Computed values

Compound, Method, Remark, Result
Y(0001)/β-YF3-structured YF3(001) stack, r²SCAN+rVV10 with HSE06 band edges, -, Schottky barrier Φ_n 2.66 eV
Sb2Te(0001) deposited on Ag2GeS3(010), r²SCAN+rVV10, -, d_min (film–substrate) 2.59 Å; interfacial dipole shift -0.88 eV
Cmcm Pd3Te2(010) on P63/mmc Co(10-10), r²SCAN+rVV10, -, work of separation 2.78 J m-2; d_min (film–substrate) 2.52 Å; ΔΦ (Pd3Te2 relative to Co) -0.20 eV
β-(AlxGa1−x)2O3 (x = 0.625)/β-(AlxGa1−x)2O3 (x = 0.75) heterojunction (substrate: β-Al1.25Ga0.75O3(−201)), a dielectric-dependent hybrid with spin–orbit coupling, this method failed a lab check: barrier for holes, band offset VBM(β-Al1.25Ga0.75O3) − VBM(β-Al1.5Ga0.5O3) 0.097 eV
Mo(110)/FeSi-structured CoSi(001) stack, r²SCAN+rVV10, -, work of separation 4.63 J m-2; W_ad (capped at 2γ_metal) 4.63 J m-2; Young's contact angle 68 deg; interfacial separation 2.03 Å
HfNi2Si2 on a GaAs(100) substrate, DFT-r2SCAN, -, specific interface energy γ_i 1.08 J m-2
crystalline Cu on amorphous ZrO2, DFT-r2SCAN, a learned potential made the glass, vacuum work function of the electrode cleaved from the insulator 4.893 eV; work of adhesion W_ad for rigid separation 0.722 J m-2
4H-SiC with a ZrxSi1−xO2 (x = 0.7) overlayer, r²SCAN with hybrid band edges, a learned potential made the glass; this method failed a lab check: barrier for electrons, electron tunneling barrier 0.883 eV
CaZnF4(112) deposited on YF3(101), r²SCAN+rVV10, -, work of separation 1.09 J m-2; d_min (film–substrate) 2.07 Å; interfacial dipole shift 0.30 eV
Al on a CdSe(10-10) substrate, DFT-r2SCAN, -, specific interface energy γ_i 0.56 J m-2
Pt(111)/lithium metasilicate-structured Li2SiO3(100) stack, r²SCAN+rVV10, -, interfacial separation 2.47 Å
PtSn2(111) deposited on Ca3Ti2O7(100), r²SCAN+rVV10, this method failed a lab check: work of separation, work of separation 0.80 J m-2
F-43m GaAs(111)B on P-3m1 CaZn2As2(0001), r²SCAN+rVV10 with HSE06 band edges, -, band offset VBM(GaAs) − VBM(CaZn2As2) -0.02 eV; band offset CBM(GaAs) − CBM(CaZn2As2) 0.07 eV
"interface between crystalline Ag and Al2O3, interfacial oxygen 7 nm⁻²", r²SCAN with HSE06 band edges, a learned potential made the glass; doubtful, Schottky barrier Φ_p 2.011 eV
LuMg(100) deposited on In2S3(001), r²SCAN+rVV10, this method failed a lab check: work of separation, work of separation 3.23 J m-2
Sn(101) deposited on K3AuO(110), r²SCAN+rVV10, this method failed a lab check: work of separation, work of separation 0.95 J m-2